Calculated properties

Calculations on Fe2PbO4 (space group P1, triclinic) (transition: Curie) with HSE06 fit to orders yield a MFA Curie temperature from a fit to magnetic orderings calculated with HSE06 of 1205 K, a Curie-Weiss temperature from HSE06 energy mapping of -1241 K and a magnon bandwidth from HSE06 energy mapping of 126 meV.